Calculated properties

the reaction Hf(CH3O)(MeCp)2(NH2)* → Hf(CH3OH)(MeCp)2(NH)* on Hf/N-terminated HfN(100) was studied in harmonic transition-state theory on RPBE//rev-vdW-DF2 (remark: a pose with a barely broken bond is lower; the barrier may be far too high, as the path may not begin at the reactant's lowest pose), where its base-10 logarithm of the reverse reaction rate constant in s⁻¹ at 300 °C equals 13.1.

*CH3C(CH3)CH3 → *CH3C(CH2)CH3 + *H on the Al/Ru-terminated RuAl(110) facet was studied in harmonic transition-state theory on optB88-vdW//rev-vdW-DF2 (remark: the same calculation in rev-vdW-DF2 missed its lab check on barriers), where its log10 of the reverse rate coefficient in s⁻¹ per surface site at 300 °C, for unit coverages of the reacting species equals 5.6.

the reaction Al(C2H5)(EtCp)* → Al(EtCp)* + C2H5* on Al-terminated Ni2Al3(10-11) was studied in harmonic transition-state theory on optB88-vdW//rev-vdW-DF2 (remark: the same calculation in rev-vdW-DF2 missed its lab check on barriers; the barrier may be too low, as DFT didn't follow the whole path; the barrier may be far too high, as the path may not begin at the reactant's lowest pose), where its log10 of the reverse rate coefficient in s⁻¹ per surface site at 300 °C, for unit coverages of the reacting species equals 5.8.

Within harmonic transition-state theory on RPBE//rev-vdW-DF2, the reaction Ru(CH3CH)Cp(CO)2* → RuCp(CO)2* + CH3CH* on Ru(10-11) (remark: a lower path, on which other bonds change too, may exist) is found to have a log10 of the reverse rate coefficient in s⁻¹ per surface site at 300 °C, for unit coverages of the reacting species of 4.2.

dissociation of adsorbed Al(N(CH3)2)2(Cp) into Al(N(CH3)2)2 and Cp, both adsorbed, on Al-terminated NiAl(100) was studied in harmonic transition-state theory on optB88-vdW//rev-vdW-DF2 (remark: the same calculation in rev-vdW-DF2 missed its lab check on barriers), where its log10 of the reverse rate coefficient in s⁻¹ per surface site at 300 °C, for unit coverages of the reacting species equals 2.2 and its log10 γ at 300 °C, γ = reaction probability per gas-surface collision equals 0.0.

the reaction Ta(Cp)* → Ta* + (Cp)* on Si-terminated TaSi2(10-12) precovered with 15.7 Si per nm² (1.53 nm² cell) was studied in harmonic transition-state theory on r2SCAN+rVV10//rev-vdW-DF2 (remark: the same calculation in rev-vdW-DF2 missed its lab check on clean surfaces' barriers; the surface itself rearranges; the layer rearranges into a lower form than its reference; an adsorbed state may be short-lived; the layer has a lower arrangement that the search missed; the layer is metastable; DFT didn't follow the whole path), where its log10 of the reverse rate coefficient in s⁻¹ per surface site at 300 °C, for unit coverages of the reacting species equals -6.7.

Within harmonic transition-state theory on rev-vdW-DF2, N2H4* → NH2NH* + H* on Ir(111) already carrying 2.9 × 10¹⁴ CH2CHCH2/cm² (1.03 nm² cell) (remark: this method missed its lab check on clean surfaces' barriers; the layer rearranges into a higher form than its reference, and a lower one may exist) is found to have a log10 of the reverse rate coefficient in s⁻¹ per surface site at 300 °C, for unit coverages of the reacting species of 4.3.

Within harmonic transition-state theory on optB88-vdW//rev-vdW-DF2, CoCl2* + Si* → CoCl* + SiCl* on CoSi2(111) (Si termination, precovered with 16.1 Si per nm²) (1.12 nm² cell) (remark: the same calculation in rev-vdW-DF2 missed its lab check on clean surfaces' barriers; the barrier may be too low, as DFT didn't follow the whole path; DFT didn't follow the whole path) is found to have a log10 of the reverse rate coefficient in s⁻¹ per surface site at 300 °C, for unit coverages of the reacting species of 10.0.

Within harmonic transition-state theory on RPBE//rev-vdW-DF2, CH3CH2I* → CH3CHI* + H* on Mo(110) already carrying 10.7 × 10¹⁴ CO/cm² (1.12 nm² cell) (remark: the layer rearranges into a higher form than its reference, and a lower one may exist; an adsorbed state may be short-lived) is found to have a log10 of the reverse rate coefficient in s⁻¹ per surface site at 300 °C, for unit coverages of the reacting species of 8.6.

the reaction CH4* → CH3* + H* on Al-terminated γ-TiAl(110) precovered with 4.4 Al(CH3) per nm² (1.37 nm² cell) was studied in harmonic transition-state theory on RPBE//rev-vdW-DF2, where its log10 of the reverse rate coefficient in s⁻¹ per surface site at 300 °C, for unit coverages of the reacting species equals 3.3 and its log₁₀ of the reaction probability per gas-surface collision at 300 °C, without blocking by the layer equals -20.9.

the bond scission of adsorbed SiH2(CH3)2 that gives SiH(CH3)2* and H* on platinum (111) was studied in harmonic transition-state theory on optB88-vdW//rev-vdW-DF2 (remark: the same calculation in rev-vdW-DF2 missed its lab check on barriers; it probably has a faster way to split; no saddle was found on the path; a reactant or product has no intact minimum), where its log10 of the reverse rate coefficient in s⁻¹ per surface site at 300 °C, for unit coverages of the reacting species equals 1.2.

Within harmonic transition-state theory on RPBE//rev-vdW-DF2, F elimination from adsorbed ZrF4 to adsorbed ZrF3 on Si-terminated ZrSi2(021) (lattice axes c < a < b) (remark: an earlier saddle may be higher; only an estimate, as no saddle converged) is found to have a log10 of the reverse rate coefficient in s⁻¹ per surface site at 300 °C, for unit coverages of the reacting species of 9.9 and a log10 γ at 300 °C, γ = reaction probability per gas-surface collision of -5.8.

Within harmonic transition-state theory on r2SCAN+rVV10//rev-vdW-DF2, the surface reaction Mo(NH2)(PF3)4(ads) → Mo(NH)(PF3)4(ads) + H(ads) on the Mo/N-terminated (001) plane of β-Mo2N (remark: the same calculation in rev-vdW-DF2 missed its lab check on barriers; a bond is so stretched that an adsorbate may be little more than its pieces) is found to have a log10 of the reverse rate coefficient in s⁻¹ per surface site at 300 °C, for unit coverages of the reacting species of 2.2.

the reaction Ir(cyclo[CCHCHCHCH])* → Ir* + cyclo[CCHCHCHCH]* on Si-terminated IrSi(011) (axes b < a < c) precovered with 15.3 Si per nm² (1.57 nm² cell) was studied in harmonic transition-state theory on optB88-vdW//rev-vdW-DF2 (remark: the same calculation in rev-vdW-DF2 missed its lab check on clean surfaces' barriers; the surface itself rearranges; an adsorbed state may be short-lived; the saddle has no imaginary mode on a rigid slab; the layer is metastable), where its log10 of the reverse rate coefficient in s⁻¹ per surface site at 300 °C, for unit coverages of the reacting species equals -1.2.

the elementary step SiH3Cl* → SiH3* + Cl* on the Ni/Si-terminated NiSi(111) surface precovered by 1.9 Me-amd nm⁻² (1.54 nm² cell, Me-amd: N,N'-dimethylacetamidinate) was studied in harmonic transition-state theory on RPBE//rev-vdW-DF2 (remark: the layer rearranges into a higher form than its reference, and a lower one may exist; the saddle has no imaginary mode on a rigid slab; the search may have missed a lower arrangement of the layer; a lower path, on which other bonds change too, may exist; the barrier may be too low, as DFT didn't follow the whole path; getting through the layer probably has a higher barrier), where its log10 of the reverse rate coefficient in s⁻¹ per surface site at 300 °C, for unit coverages of the reacting species equals -8.7.

Within harmonic transition-state theory on RPBE//rev-vdW-DF2, Si3H8* → SiH3SiHSiH3* + H* on Cl-precovered, Si-terminated Mo3Si(110) (8.9 Cl/nm²) (1.35 nm² cell) (remark: the layer rearranges into a higher form than its reference, and a lower one may exist; the saddle has no imaginary mode on a rigid slab; the barrier may be too low, as DFT didn't follow the whole path; the saddle is mainly another motion than the bond's breaking) is found to have a log10 of the reverse rate coefficient in s⁻¹ per surface site at 300 °C, for unit coverages of the reacting species of -3.4.